Al$_{5}$P$_{3}$As$_{2}$ [Cm], neutral Al-site vacancy (VAl) (site 2 of 5), 30-atom cell, from the pure elements by PBE (remark: doubtful: it includes the strain energy of another functional's geometry) → defect formation energy 3.80 eV
Ga5PAs4 [Cm], neutral As-on-Ga antisite (site 4 of 5), 30-atom cell, from the pure elements by PBE+D3(BJ) (remark: doubtful: it includes the strain energy of another functional's geometry) → defect formation energy 2.04 eV
Cd$_{4}$Te$_{3}$Se [P-43m], neutral Cd-site vacancy (VCd), 32-atom cell, from the pure elements by vdW-DF-C09 (remark: doubtful: it includes the strain energy of another functional's geometry) → defect formation energy 1.94 eV
β-MoGe$_{2}$ [I4/mmm], neutral interstitial C atom (C$_{i}$), 27-atom cell, Ge-rich by PBEsol (remark: doubtful: it includes the strain energy of another functional's geometry) → defect formation energy 3.16 eV